First-principles data

- amorphous SiO2 with 4.1 F per nm², etch step (*O)2SiF2 + HF(g) + HF(g) → (*O)SiF3 + *OH + HF(g) (HF breaking the Si-O back bond, with a second HF as the proton's relay; once the site has reacted with 1 HF), at the Si that starts bonded to F at 1.56, F at 1.57, O at 1.60 and O at 1.60 Å, whose 1.60 Å bond breaks, 1.45 nm² cell: r2SCAN+rVV10 (remark: one patch of a glass that a learned potential made; one site of one small amorphous model; the surface is metastable, as it has a lower form) Si-F distance at the transition state (a bond that the reaction forms) 1.88 Å, F-H distance at the transition state (a bond that the reaction forms) 1.20 Å, O-H distance at the transition state (a bond that the reaction forms) 1.19 Å, F-H distance at the transition state (a bond that the reaction breaks, shorter of two) 1.10 Å, F-H distance at the transition state (a bond that the reaction breaks, longer of two) 1.17 Å, Si-O distance at the transition state (a bond that the reaction breaks) 1.73 Å